First-principles data

We ran optB88-vdW on ordered In0.5Ga0.25Al0.25Sb (Pm) and found that its formation energy is -0.15 eV/atom.

We ran PBE+D3(BJ) on Ca2CuO2Cl2 (I4/mmm) (strained +3.6% in shear between [110] and [001]) and found that its density of states within about 0.2 eV of the Fermi level is 0.126 states/eV per atom, its energy relative to the unstrained cell is 1.745 meV/atom and its shear stress is 0.976 GPa.

When BaSrHfNbO6 (Pmmm) is calculated with SevenNet-0 (machine-learned potential), the bulk modulus is 157 GPa.

We ran hybrid DFT (HSE06) on TiSiC2 (P3m1) (+3% biaxial strain parallel to (0001)) and found that its theoretical band gap is 2.09 eV.